Computed values

## the gas-phase dissociation MoMeF3 → MoMeF2 + F
ωB97M-V//ωB97X-D3(BJ) results
remark: not checked against measurements
bond strength (BDE, 0 K): 5.06 eV

## amorphous Ga2O3, O atom (neighbours Ga at 1.84 Å (which has 4 O), Ga at 1.92 Å (5 O), Ga at 1.93 Å (3 O); 2.7 Å from the defect) at an O vacancy (charge +1; the missing O was bonded to 3 Ga; nearest metals Ga at 1.9 Å, Ga at 2.3 Å, Ga at 2.5 Å, Ga at 2.7 Å and Ga at 2.9 Å)
HSE06 on r2SCAN geometries results
remark: a learned potential made the glass; the structure isn't a minimum in HSE06; this form is never the stable one in HSE06
s-orbital spin population in the atom's PAW sphere: 0.014 electrons
α minus β p-electron population in the atom's PAW sphere: 0.048 electrons

## anatase TiO2 with 4 Al for Ti and 2 O vacancies in 12 formula units, one quasi-random cell, stress-free, space group P1
PBEsol results
remark: not checked against measurements
lowest optical phonon frequency ω(Γ) for the 34-atom cell with no LO-TO correction: 100 cm-1
max. optical phonon freq. at Γ (34-atom cell, no NAC): 988 cm-1

## gas-phase dissociation Hf(NMe2)(OEt) → Hf(OEt) + NMe2
ωB97M-V//ωB97X-D3(BJ) results
remark: not checked against measurements
bond strength (BDE, 0 K): 3.82 eV

## bare Ru(0001), inhibitor layer of phenol (bound by phenol → C6H5O* + ½ H2), 1.57 nm² cell, 0.6 molecules per nm²
r2SCAN+rVV10 results
work function Φ: 4.63 eV

## single Ti atom on unsupported graphene with a six-carbon pore, one hexagon in size, whose 6 pore-edge atoms are substituted by O
RPBE on r2SCAN+rVV10 geometries results
remark: the same calculation in r2SCAN+rVV10 missed its lab check; a lower state that displaces an atom of the sheet isn't counted
E_ads at the most favorable site, referenced to the isolated atom, positive for binding: 1.07 eV
most favourable site energy, adatom on the perfect sheet taken as zero: 0.06 eV

## single lead adatom on suspended monolayer PtSe₂ (1T polytype) without defects
r2SCAN+rVV10 results
remark: this method missed its lab check; may not be converged
E_ads at the most favorable site, referenced to the isolated atom, positive for binding: 1.79 eV
energy at the penetration transition state, referenced to the free atom: 1.12 eV
energy relative to bulk Pb at its deepest site: 1.31 eV
saddle-point energy for Pb permeation through the sheet, relative to bulk Pb: 4.22 eV

## cluster of 4 W atoms on the clean β-Si₃N₄(0001) surface, no chemical reaction with the support
HSE06+D3(BJ)//r2SCAN+rVV10 results
remark: the same calculation in r2SCAN+rVV10 missed its lab check; the surface is metastable, as it has a lower form; the flat form isn't level
energy of the heaped or upright form less the flat-lying form: -0.60 eV

## ferroelectric lithium tantalate in R3c, Hf at the Ta position
HSE06 results
maximum stable charge state, q_max: 3 e
lowest stable charge state: -1 e

## gas-phase reaction Ru(dmae)3 → Ru(dmae)2 + dmae, dmae: 2-dimethylaminoethoxo
ωB97M-V//PBE0-D3(BJ) results
remark: not checked against measurements; a ground state's spin is unsure
bond dissociation enthalpy (BDE) at 298 K: 272.0 kJ mol⁻¹
Gibbs free energy of reaction at 298 K and 1 bar: 198 kJ mol⁻¹
Gibbs free energy of reaction at 500 K and 1 bar: 149 kJ mol⁻¹
Gibbs free energy of reaction at 700 K and 1 bar: 100 kJ mol⁻¹

## the aqueous cleavage of the Si-O bond of Si(OH)F2-OSiH3 (a cluster model of SiO2) by HF2⁻, 3 further explicit waters, etchant at 1 mol/L, associative path
ωB97M-V/SMD//B3LYP-D4 results
remark: this method missed its lab check
ΔGRC relative to isolated reactants (T = 25 °C): 14.7 kJ mol⁻¹
Gibbs free energy of the first transition state (Si-F bond formation) relative to the separated reactants at 25 °C: 26.0 kJ mol⁻¹
free-energy difference at 25 °C (first intermediate, an adduct, minus separated reactants): -6.5 kJ mol⁻¹
free energy of the Si–F bond-forming/H-transfer transition state TS2 at 25 °C relative to the reactants at infinite separation: 24.8 kJ mol⁻¹
second-intermediate free energy referenced to the free reactants (adduct, 25 °C): 9.3 kJ mol⁻¹
Int3 adduct free energy vs. free reactants (25 °C): -5.4 kJ mol⁻¹

## CH3CH2CH adsorbed on Al-terminated RuAl(100)
RPBE//rev-vdW-DF2 results
remark: the same calculation in rev-vdW-DF2 missed its lab check
reaction energy of formation from gaseous CH₄ and gaseous H₂: 3.07 eV